{"formula": "Ti2V3MoN6", "sg": "P3m1", "case": "at 10 GPa", "xc": "r²SCAN", "density of states within about 0.4 eV of the Fermi level [states/eV per atom]": 0.644}
{"formula": "Co2Cr", "sg": "I4/mmm", "xc": "MEAM (force field)", "shear modulus (Hill average) [GPa]": 58.84, "Young's modulus (Hill average) [GPa]": 160.3, "Poisson's ratio (Hill average)": 0.362, "longitudinal speed of sound in a polycrystal [km/s]": 5.699, "transverse speed of sound in a polycrystal [km/s]": 2.649, "elastic Debye temperature [K]": 396.8}